| Crystal | Space group | Functional | Formation energy [eV/atom] |
|---|---|---|---|
| Fe2GeHf | Fm-3m | r²SCAN+rVV10 | -0.18 |